Calculated properties

formula & space group & method & result \\
\hline
ordered CdSe1.5S0.5 & Pm & r2SCAN+rVV10 & mean atomic volume 24 Å^3/atom \\
CuZnTa2O7 & Pc & r2SCAN+U & total magnetic moment per atom 0.0 μB per atom \\